Within DFT-HSE06, the CaLaCuSe2S (001) surface (Cmcm) (outermost layer a half-occupied layer of CaCuS, subsurface Se, from the bulk band edges) is found to have an E_vac − E_VBM of 5.78 eV.
Within DFT-r2SCAN, the AgZnScF6 (10-10) surface (P-31c) (outermost layer a half-occupied layer of Ag2F4, subsurface ZnSc, from the bulk band edges) is found to have an E_vac − E_VBM of 6.67 eV.
Within r2SCAN+rVV10, the (101) surface of Cd3Te2Se (Cc) (ending in Cd over CdTe2Se, from the bulk band edges) is found to have an E_vac − E_VBM of 5.63 eV.
Within DFT-HSE06, the KCdZn2(BO3)2F (11-20) surface (P-31c) (outermost layer O, subsurface O, from the bulk band edges) is found to have an E_vac − E_VBM of 7.69 eV.
Within DFT-r2SCAN, the (101) surface of Ca2Al(SO4)2ClF2·4H2O (I4/m) (ending in half a plane of Cl over H, from the bulk band edges) is found to have an E_vac − E_VBM of 7.79 eV.
the SbAsTe3 (100) surface (C2/m) (outermost layer Te, subsurface AsTe, from the bulk band edges) was studied in DFT-HSE06, where its E_vac − E_VBM equals 4.82 eV.
Within DFT-HSE06, the (111) surface of BaCa2(CO3)2F2 (Cmcm) (ending in O over O and CaC, from the bulk band edges) is found to have an E_vac − E_VBM of 7.18 eV.
the Tl4V2O7 (0001) surface (P-3m1) (outermost layer Tl, subsurface 3 O, from the bulk band edges) was studied in DFT-HSE06, where its E_vac − E_VBM equals 5.40 eV.
Within DFT-HSE06, the Mo2Se3S (0001) surface (P-6m2) (outermost layer Se, subsurface Mo, Se, Se, Mo, Se and S, from the bulk band edges) is found to have an E_vac − E_VBM of 5.45 eV.
Within DFT-HSE06, the HfZr3O8 (001) surface (I-42m) (outermost layer 2 O, subsurface HfZr, from the bulk band edges) is found to have an E_vac − E_VBM of 8.98 eV.
Within r2SCAN+rVV10, the HgCd3Se4 (100) surface (P-43m) (outermost layer Hg (out of HgCd), subsurface 2 Se, from the bulk band edges) is found to have an E_vac − E_VBM of 5.69 eV.
the Rb2GeB4O9 (100) surface (P2_1) (outermost layer O, subsurface O, from the bulk band edges) was studied in DFT-HSE06, where its E_vac − E_VBM equals 6.80 eV.
Within DFT-r2SCAN, the corundum-type Mg4Nb2O9 (10-10) surface (outermost layer Mg2O2, subsurface O, from the bulk band edges) is found to have an E_vac − E_VBM of 6.25 eV.
the K2BeF4 (100) surface (Pnma) (outermost layer K (out of KF), subsurface F (out of KF), K, 3 F, Be, Be, 3 F, K, KF, KF and K, from the bulk band edges) was studied in DFT-r2SCAN, where its E_vac − E_VBM equals 7.11 eV.
Within DFT-HSE06, the (11-1) surface of C8H10BaN2O7 (C2/c) (ending in H2O (out of CH4O2N) over CH, C (out of CO), O (out of CO), H, BaCO, CH2ON (out of CH4O2N) and CON, from the bulk band edges) is found to have an E_vac − E_VBM of 6.86 eV.
Within r2SCAN+rVV10, the AgC2N3 (010) surface (Pnma) (outermost layer AgC2N3, subsurface AgC2N3, from the bulk band edges) is found to have an E_vac − E_VBM of 6.35 eV.
Within DFT-HSE06, the Cu2CdSiTe2Se2 (010) surface (Fmm2) (outermost layer a half-occupied layer of Cu, subsurface Te, from the bulk band edges) is found to have an E_vac − E_VBM of 5.54 eV.
the SrCu4S3 (001) surface (Cmcm) (outermost layer SrS, subsurface Cu, from the bulk band edges) was studied in DFT-r2SCAN, where its E_vac − E_VBM equals 3.31 eV.
Within DFT-HSE06, the (100) face of Ag2VO(P2O7) (P2_1/c) (outermost layer O (out of AgO), subsurface Ag (out of AgO) and OP, from the bulk band edges) is found to have an E_vac − E_VBM of 7.88 eV.
the Tl4Si5O12 (11-1) surface (C2/c) (outermost layer Tl (out of TlSi), subsurface O, O, 2 O, Si (out of TlSi) and Tl, from the bulk band edges) was studied in DFT-HSE06, where its E_vac − E_VBM equals 6.23 eV.
Within DFT-r2SCAN, the PrZnSbO (001) surface (P4/nmm) (outermost layer a half-occupied layer of Zn, subsurface Sb, from the bulk band edges) (remark: 4f levels left out) is found to have an E_vac − E_VBM of 4.69 eV.
Within DFT-r2SCAN, the YCu2O4 (111) surface (C2/c) (outermost layer O, subsurface YO, from the bulk band edges) is found to have an E_vac − E_VBM of 5.22 eV.
the BaSrMgAsP (010) surface (Cmc2_1) (outermost layer Ba, subsurface As, from the bulk band edges) was studied in DFT-HSE06, where its E_vac − E_VBM equals 3.21 eV.
Within r2SCAN+rVV10, the Ag2Al2Te3Se (110) surface (C2) (outermost layer Te, subsurface Al, Te and Al, from the bulk band edges) is found to have an E_vac − E_VBM of 5.59 eV.